Relaxed structures from a DFT study of the step N-H* + SiMe3(NMe2) → N-SiMe3* + HNMe2 on aminated monoclinic HfO2(001), with 3.8 bridging NH2 and 3.8 bridging OH per nm²

They can include metastable forms, forms that only their symmetry keeps from distorting, and reference structures, such as a clean host or a free molecule. Many lattices were held, and may come from another functional. Learned potentials proposed many of the starting structures, and made any amorphous part.

A slab (3 C, 32 H, 32 Hf, 8 N, 64 O and 1 Si atoms), relaxed in r2SCAN+rVV10 with the first 40 atoms held:
140
Lattice="10.179 0 0 0 10.3684 0 0 0 25" pbc="T T F"
H 9.373 1.047 4.75
H 4.284 1.05 4.751
H 4.287 6.232 4.75
H 9.374 6.232 4.751
H 3.098 2.048 5.24
H 8.188 2.046 5.238
H 3.101 7.231 5.236
H 8.187 7.23 5.238
N 3.767 1.36 5.565
N 8.857 1.359 5.564
N 3.769 6.543 5.563
N 8.856 6.543 5.564
O 4.429 3.962 6.008
O 9.518 3.962 6.008
O 4.428 9.146 6.008
O 9.518 9.146 6.008
H 0.518 0.019 6.116
H 5.608 0.019 6.115
H 0.519 5.203 6.115
H 5.607 5.203 6.12
O 1.145 0.739 6.389
O 6.234 0.739 6.39
O 1.146 5.925 6.388
O 6.234 5.923 6.392
Hf 2.993 4.974 6.906
Hf 8.082 4.974 6.907
Hf 2.992 10.159 6.907
Hf 8.082 10.158 6.907
Hf 5.071 2.413 7.133
Hf 10.161 2.412 7.132
Hf 5.071 7.597 7.133
Hf 10.16 7.596 7.133
O 1.775 3.385 7.387
O 6.864 3.384 7.387
O 1.775 8.568 7.387
O 6.864 8.569 7.387
O 3.574 1.24 8.221
O 8.664 1.239 8.22
O 3.574 6.424 8.22
O 8.663 6.423 8.221
O 4.038 3.898 8.519
O 9.127 3.898 8.52
O 4.037 9.082 8.519
O 9.128 9.082 8.518
O 0.78 1.692 9.073
O 5.869 1.692 9.074
O 0.779 6.876 9.075
O 5.868 6.877 9.074
Hf 2.465 2.777 9.401
Hf 7.554 2.776 9.4
Hf 2.464 7.96 9.4
Hf 7.554 7.96 9.399
Hf 4.694 0.223 9.857
Hf 9.785 0.222 9.856
Hf 4.695 5.406 9.856
Hf 9.784 5.406 9.858
O 1.319 4.302 10.112
O 6.409 4.302 10.111
O 1.32 9.486 10.111
O 6.409 9.487 10.109
O 3.124 1.333 10.793
O 8.215 1.332 10.793
O 3.125 6.516 10.794
O 8.214 6.517 10.793
O 3.621 3.838 11.07
O 8.711 3.838 11.071
O 3.621 9.022 11.069
O 8.712 9.021 11.065
O 0.334 0.864 11.759
O 5.423 0.864 11.759
O 0.333 6.049 11.762
O 5.424 6.048 11.758
Hf 2.054 4.948 12.009
Hf 7.144 4.949 12.008
Hf 2.054 10.131 12.009
Hf 7.144 10.132 12.005
Hf 4.281 2.4 12.463
Hf 9.372 2.401 12.464
Hf 4.28 7.582 12.462
Hf 9.37 7.588 12.462
O 0.891 3.462 12.773
O 5.98 3.463 12.774
O 0.893 8.642 12.772
O 5.981 8.641 12.767
O 2.705 1.274 13.353
O 7.793 1.279 13.351
O 2.702 6.459 13.354
O 7.799 6.461 13.351
O 3.182 3.937 13.638
O 8.272 3.939 13.639
O 3.186 9.121 13.635
O 8.27 9.128 13.622
O 4.954 1.82 14.489
O 10.042 1.823 14.492
O 4.953 7.002 14.486
O 10.036 7.015 14.509
Hf 1.674 2.76 14.723
Hf 6.76 2.758 14.721
Hf 1.679 7.946 14.724
Hf 6.759 7.945 14.715
Hf 3.752 0.212 14.962
Hf 8.829 0.217 14.959
Hf 3.745 5.396 14.967
Hf 8.831 5.394 14.968
O 5.603 4.446 15.427
O 0.518 4.456 15.422
O 5.619 9.633 15.408
O 0.535 9.653 15.409
H 1.157 0.007 15.703
H 1.139 5.176 15.721
H 6.23 5.173 15.71
H 6.246 10.337 15.734
O 2.315 1.228 15.876
O 7.388 1.216 15.875
O 2.308 6.412 15.879
O 7.367 6.388 15.865
H 8.912 8.277 16.112
N 8.149 8.944 16.249
N 2.97 3.824 16.294
N 8.066 3.817 16.295
N 2.982 9.009 16.292
H 3.632 3.128 16.618
H 8.734 3.125 16.618
H 3.649 8.319 16.621
H 2.447 4.13 17.108
H 7.54 4.117 17.109
H 2.461 9.319 17.106
Si 7.959 8.986 17.993
H 5.745 7.883 18.104
H 5.553 9.642 18.147
H 8.521 6.601 18.323
H 9.692 0.362 18.367
H 8.069 1.071 18.352
H 9.988 7.594 18.359
C 6.169 8.812 18.502
C 8.654 0.212 18.689
C 8.94 7.547 18.679
H 6.087 8.772 19.593
H 8.653 0.199 19.783
H 8.934 7.532 19.774

A slab (3 C, 32 H, 32 Hf, 8 N, 64 O and 1 Si atoms), relaxed in rev-vdW-DF2 with the first 40 atoms held:
140
Lattice="10.179 0 0 0 10.3684 0 0 0 25" pbc="T T F"
H 9.373 1.047 4.75
H 4.284 1.05 4.751
H 4.287 6.232 4.75
H 9.374 6.232 4.751
H 3.098 2.048 5.24
H 8.188 2.046 5.238
H 3.101 7.231 5.236
H 8.187 7.23 5.238
N 3.767 1.36 5.565
N 8.857 1.359 5.564
N 3.769 6.543 5.563
N 8.856 6.543 5.564
O 4.429 3.962 6.008
O 9.518 3.962 6.008
O 4.428 9.146 6.008
O 9.518 9.146 6.008
H 0.518 0.019 6.116
H 5.608 0.019 6.115
H 0.519 5.203 6.115
H 5.607 5.203 6.12
O 1.145 0.739 6.389
O 6.234 0.739 6.39
O 1.146 5.925 6.388
O 6.234 5.923 6.392
Hf 2.993 4.974 6.906
Hf 8.082 4.974 6.907
Hf 2.992 10.159 6.907
Hf 8.082 10.158 6.907
Hf 5.071 2.413 7.133
Hf 10.161 2.412 7.132
Hf 5.071 7.597 7.133
Hf 10.16 7.596 7.133
O 1.775 3.385 7.387
O 6.864 3.384 7.387
O 1.775 8.568 7.387
O 6.864 8.569 7.387
O 3.574 1.24 8.221
O 8.664 1.239 8.22
O 3.574 6.424 8.22
O 8.663 6.423 8.221
O 4.045 3.897 8.535
O 9.134 3.897 8.536
O 4.044 9.081 8.535
O 9.135 9.081 8.533
O 0.785 1.687 9.086
O 5.874 1.686 9.086
O 0.784 6.87 9.087
O 5.873 6.87 9.086
Hf 2.468 2.779 9.422
Hf 7.557 2.778 9.421
Hf 2.468 7.962 9.421
Hf 7.558 7.962 9.42
Hf 4.695 0.225 9.879
Hf 9.786 0.225 9.878
Hf 4.696 5.409 9.88
Hf 9.785 5.409 9.881
O 1.318 4.295 10.149
O 6.408 4.294 10.148
O 1.319 9.479 10.147
O 6.407 9.479 10.146
O 3.12 1.334 10.824
O 8.211 1.333 10.823
O 3.121 6.517 10.824
O 8.21 6.517 10.823
O 3.63 3.838 11.109
O 8.719 3.837 11.109
O 3.629 9.022 11.108
O 8.72 9.02 11.102
O 0.339 0.871 11.793
O 5.429 0.873 11.792
O 0.338 6.055 11.797
O 5.43 6.056 11.791
Hf 2.058 4.948 12.056
Hf 7.149 4.948 12.055
Hf 2.059 10.131 12.055
Hf 7.148 10.132 12.051
Hf 4.282 2.399 12.512
Hf 9.373 2.4 12.512
Hf 4.281 7.581 12.511
Hf 9.371 7.587 12.51
O 0.891 3.471 12.834
O 5.98 3.472 12.835
O 0.892 8.651 12.833
O 5.979 8.653 12.831
O 2.701 1.276 13.411
O 7.789 1.28 13.409
O 2.698 6.46 13.412
O 7.794 6.463 13.409
O 3.191 3.939 13.7
O 8.28 3.94 13.699
O 3.194 9.123 13.697
O 8.279 9.129 13.682
O 4.958 1.819 14.552
O 10.045 1.825 14.556
O 4.954 7.004 14.552
O 10.037 7.018 14.575
Hf 1.679 2.764 14.794
Hf 6.765 2.762 14.793
Hf 6.764 7.949 14.787
Hf 1.684 7.95 14.794
Hf 3.76 0.208 15.035
Hf 8.836 0.214 15.03
Hf 3.753 5.393 15.039
Hf 8.838 5.391 15.039
O 5.614 4.447 15.513
O 0.529 4.459 15.506
O 5.629 9.635 15.5
O 0.546 9.657 15.493
H 1.176 0.024 15.788
H 1.157 5.192 15.808
H 6.249 5.188 15.795
H 6.267 10.352 15.822
O 7.365 6.383 15.945
O 2.314 1.224 15.957
O 7.388 1.212 15.956
O 2.305 6.407 15.959
H 8.938 8.265 16.19
N 8.166 8.936 16.332
N 2.985 3.82 16.379
N 8.082 3.812 16.378
N 2.995 9.003 16.376
H 3.654 3.118 16.709
H 8.758 3.117 16.705
H 3.666 8.306 16.711
H 2.453 4.126 17.198
H 7.547 4.112 17.198
H 2.463 9.313 17.194
Si 7.975 8.967 18.091
H 5.756 7.835 18.207
H 5.552 9.607 18.254
H 8.565 6.568 18.416
H 10.035 7.584 18.445
H 9.706 0.363 18.495
H 8.065 1.068 18.459
C 6.178 8.773 18.606
C 8.656 0.205 18.802
C 8.98 7.526 18.771
H 6.103 8.732 19.707
H 8.637 0.186 19.905
H 8.976 7.513 19.874

A slab (3 C, 32 H, 32 Hf, 8 N, 64 O and 1 Si atoms), relaxed in PBEsol with the first 40 atoms held:
140
Lattice="10.179 0 0 0 10.3684 0 0 0 25" pbc="T T F"
H 9.373 1.047 4.75
H 4.284 1.05 4.751
H 4.287 6.232 4.75
H 9.374 6.232 4.751
H 3.098 2.048 5.24
H 8.188 2.046 5.238
H 3.101 7.231 5.236
H 8.187 7.23 5.238
N 3.767 1.36 5.565
N 8.857 1.359 5.564
N 3.769 6.543 5.563
N 8.856 6.543 5.564
O 4.429 3.962 6.008
O 9.518 3.962 6.008
O 4.428 9.146 6.008
O 9.518 9.146 6.008
H 0.518 0.019 6.116
H 5.608 0.019 6.115
H 0.519 5.203 6.115
H 5.607 5.203 6.12
O 1.145 0.739 6.389
O 6.234 0.739 6.39
O 1.146 5.925 6.388
O 6.234 5.923 6.392
Hf 2.993 4.974 6.906
Hf 8.082 4.974 6.907
Hf 2.992 10.159 6.907
Hf 8.082 10.158 6.907
Hf 5.071 2.413 7.133
Hf 10.161 2.412 7.132
Hf 5.071 7.597 7.133
Hf 10.16 7.596 7.133
O 1.775 3.385 7.387
O 6.864 3.384 7.387
O 1.775 8.568 7.387
O 6.864 8.569 7.387
O 3.574 1.24 8.221
O 8.664 1.239 8.22
O 3.574 6.424 8.22
O 8.663 6.423 8.221
O 4.035 3.9 8.517
O 9.125 3.901 8.518
O 4.035 9.084 8.517
O 9.125 9.084 8.517
O 0.776 1.698 9.072
O 5.865 1.697 9.072
O 0.775 6.882 9.073
O 5.865 6.882 9.072
Hf 2.46 2.787 9.399
Hf 7.549 2.786 9.399
Hf 2.46 7.97 9.399
Hf 7.549 7.97 9.399
Hf 4.684 0.232 9.854
Hf 9.775 0.232 9.854
Hf 4.685 5.416 9.854
Hf 9.774 5.416 9.856
O 1.306 4.306 10.111
O 6.396 4.305 10.11
O 1.307 9.49 10.11
O 6.396 9.489 10.11
O 3.114 1.337 10.792
O 8.204 1.336 10.792
O 3.114 6.52 10.792
O 8.203 6.521 10.792
O 3.606 3.84 11.065
O 8.696 3.839 11.066
O 3.606 9.023 11.064
O 8.697 9.023 11.063
O 0.32 0.865 11.756
O 5.41 0.867 11.755
O 0.318 6.05 11.761
O 5.411 6.051 11.754
Hf 2.038 4.945 12.005
Hf 7.129 4.946 12.005
Hf 2.039 10.128 12.005
Hf 7.128 10.129 12.004
Hf 4.258 2.396 12.459
Hf 9.349 2.395 12.461
Hf 4.259 7.579 12.46
Hf 9.346 7.584 12.461
O 0.869 3.461 12.769
O 5.958 3.463 12.77
O 0.871 8.642 12.769
O 5.959 8.644 12.77
O 2.681 1.277 13.347
O 7.769 1.28 13.349
O 2.68 6.462 13.349
O 7.774 6.463 13.348
O 3.158 3.941 13.629
O 8.248 3.942 13.631
O 3.162 9.125 13.628
O 8.246 9.131 13.623
O 4.923 1.83 14.488
O 10.01 1.833 14.493
O 4.922 7.014 14.489
O 10.003 7.03 14.512
Hf 1.643 2.772 14.715
Hf 6.73 2.772 14.715
Hf 1.65 7.958 14.717
Hf 6.729 7.959 14.718
Hf 3.725 0.216 14.953
Hf 8.802 0.22 14.958
Hf 3.719 5.399 14.957
Hf 8.805 5.398 14.958
O 0.495 4.472 15.415
O 5.58 4.462 15.421
O 0.513 9.669 15.404
O 5.596 9.651 15.414
H 1.155 0.043 15.681
H 6.245 0.01 15.716
H 1.137 5.214 15.695
H 6.227 5.21 15.689
O 2.273 1.221 15.867
O 7.346 1.214 15.87
O 2.264 6.404 15.868
O 7.324 6.381 15.858
H 8.897 8.273 16.106
N 2.938 3.826 16.278
N 8.034 3.821 16.278
N 8.122 8.945 16.252
N 2.95 9.01 16.276
H 3.606 3.121 16.604
H 8.709 3.122 16.603
H 3.624 8.314 16.609
H 2.41 4.14 17.097
H 7.503 4.129 17.098
H 2.422 9.327 17.094
Si 7.926 8.975 18.008
H 5.497 9.583 18.124
H 5.734 7.813 18.154
H 8.033 1.073 18.322
H 8.518 6.585 18.318
H 9.984 7.605 18.409
H 9.662 0.347 18.463
C 6.135 8.775 18.518
C 8.595 0.211 18.719
C 8.92 7.54 18.699
H 6.053 8.778 19.619
H 8.517 0.218 19.82
H 8.879 7.515 19.802
